DFT results

trigonal ZrTiSSe3 (P3m1) was studied in r2SCAN+D3(BJ), where its volume equals 23.1 Å³ per atom.